HSE06 hybrid DFT run on GeO₂/Ge(001), O atom (bonded to 2 Ge at 1.75 to 1.78 Å with an angle of 135°; 3.6 Å from the defect's centre; 0.8 Å into the amorphous GeO2 from the interface) at a Ge dangling bond (backed by three Ge) (charge -1; 1.3 Å into the Ge from the interface) in a stack (remark: one small model of the interface) finished: intrinsic-atomic-orbital (IAO) charge of O (ground state) = -0.83 e
HSE06 hybrid DFT run on monoclinic HfO2 (P21/c), Hg on Hf's site, charge -3, spin 1/2, about C1 symmetry, nucleus: O with 3 Hf at 2.06 to 2.12 Å, 2.39 Å from the atom with the most spin (remark: this charge is never the stable one) finished: principal ¹⁷O hyperfine value (smallest in size) = -92.2 MHz, principal ¹⁷O hyperfine value (middle in size) = -92.4 MHz, principal ¹⁷O hyperfine value (largest in size) = -115 MHz, core-polarization part of the isotropic ¹⁷O hyperfine coupling = 4.57 MHz
r²SCAN-D4//ωB97X-D3(BJ) run on gas-phase ligand exchange Pt(CH3)3Cp + AlCl3 → Pt(CH3)3Cl + AlCpCl2 (remark: not checked against measurements) finished: reaction enthalpy at 298 K = 83.8 kJ/mol
RPBE//r²SCAN+rVV10 run on restructured C54 TiSi₂(001) with 7.7 Br nm⁻² adsorbed on the initially bare surface, removal of one surface atom as TiBr(g), 1.57 nm² cell (remark: not checked against measurements; a rebuilt layer, which a real surface needn't reach; an upper bound) finished: removal energy (at the easiest site found, with any ligands taken from the surface) = 4.77 eV
PBEsol ΔSCF on r²SCAN+rVV10 geometries run on La₂O₃(0001) (hexagonal, hydroxylated, 10.0 OH/nm²), surface O atom (bonded to H and 2 La, and to Hf of the adsorbate; 0.1 Å below the adsorbate-free surface's top heavy atom) beside the adsorbed product of the step O-Hf(C5H5)(NMe2)2* + H2O → O-Hf(C5H5)(NMe2)(OH)* + HNMe2 (earlier: HfCp(NMe2)3 binds at O-H and loses NMe2 as HNMe2), coverage 0.83 per nm² (remark: its lab check passed, but had no case like this; one of several forms of this termination; the surface is metastable, as it has a lower form; the product may have lower forms; a little less sure, as it converged slowly) finished: core-level O 1s binding energy (from the vacuum level of the adsorbate-free surface, calibrated to one measured line) = 534.83 eV
r2SCAN meta-GGA run on alpha-quartz SiO2 (P3221), Mg on Si's site next to interstitial K, in its lowest form at each charge (remark: not checked against measurements) finished: transition level above valence band (0/-1) = 1.58 eV
rev-vdW-DF2 run on bare Rh(111) substrate, ordered monolayer of the thiol C6H6S (R-SH → RS* + ½ H2, R = phenyl), 3.22 molecules per nm², 1 per cell finished: mean number of bonds to the surface = 6 per molecule, mean bond length from the molecule's C to the surface's Rh = 2.39 Å, mean bond length from the molecule's S to the surface's Rh = 2.49 Å
HSE06 hybrid DFT run on rutile SnO2 (P42/mnm), Ca on Sn's site, charge +1, spin 3/2, about Cs symmetry, nucleus: Sn with 6 O at 1.97 to 2.14 Å, 2.14 Å from the atom with the most spin (remark: the ground state is unsure; the isotropic part lacks core polarization) finished: principal ¹¹⁹Sn hyperfine value (smallest in size) = 34.1 MHz, principal ¹¹⁹Sn hyperfine value (middle in size) = 36.6 MHz, principal ¹¹⁹Sn hyperfine value (largest in size) = 40.9 MHz
r²SCAN+rVV10 run on initially bare Ir(100), after adsorbing 10.2 I per nm², 1.18 nm² cell (remark: a rebuilt layer, which a real surface needn't reach; from a provisional projection) finished: mean I-Ir ICOHP (added I bonded to 1 Ir) = -2.57 eV, mean I-Ir bond order ICOBI (added I bonded to 1 Ir) = 0.53
r²SCAN+rVV10 run on (2×1) phase of H-capped Si(001), reaction GeH3SiH3(g) + H* → SiH3* + GeH4(g) (exchange with a surface group; the molecule's Si atom gives one of its own H atoms to the leaving group, and takes the surface's) at a surface Si atom, 2.36 nm² cell (remark: not checked against measurements; a lower path may exist) finished: activation barrier (from the adsorbed state) = 2.05 eV, transition-state energy (relative to the separated reactants) = 1.69 eV, reverse barrier (from the adsorbed products) = 1.99 eV, overall barrier (largest rise from any state to a later one, desorption included) = 2.05 eV
HSE06 on r²SCAN geometries run on non-crystalline Ga-Zn oxide of metal composition Ga:Zn = 1:5, O atom (bonded to 1 Ga and 3 Zn at 1.85 to 2.04 Å), defect-free, quenched sample 5 (remark: such values missed their lab check; a learned potential made the glass) finished: quadrupole coupling C_Q of ¹⁷O = -2.49 MHz
RPBE//rev-vdW-DF2 run on reaction Al(dmap)(CH3)2* → Al(dmap)(CH3)* + CH3* on Al-terminated θ-CuAl2(001) precovered with 3.3 dmap per nm², 1.83 nm² cell, dmap: 1-dimethylamino-2-propoxide (remark: the surface itself rearranges; the layer rearranges into a higher form than its reference, and a lower one may exist; the reactant is unbound in this method, so this means little) finished: activation barrier from the adsorbed reactant = 3.52 eV